First-principles data

Within PBEsol on HSE06 geometries, a defect pair of Cl substituting for O and Ta substituting for Zr (Cl_O–Ta_Zr) in m-ZrO₂ (charge 0, spin 1, on the O site with 3 Zr at a mean 2.09 Å, about C1 symmetry, nucleus: Cl with 1 Ta at 2.36 Å, 2 Zr at 2.44 to 2.61 Å and 3 O at 2.65 to 2.71 Å, part of the defect, 2.36 Å from the atom with the most spin) (remark: the sign means little, as η is near 1) is found to have a ³⁵Cl NQCC of 12.1 MHz. A defect pair of Cl substituting for C and vanadium substituting for Si in 4H-SiC (P6₃mc, hexagonal) (4H polytype, charge -1, spin 3/2, on the hexagonal site of C and the hexagonal site of Si, about Cs symmetry, nucleus: Cl with 2 Si at 2.19 to 2.20 Å and 1 V at 2.34 Å, part of the defect, 2.34 Å from the atom with the most spin) was studied in r²SCAN on HSE06 geometries (remark: the sign means little, as η is near 1), where its ³⁵Cl NQCC equals 19.8 MHz.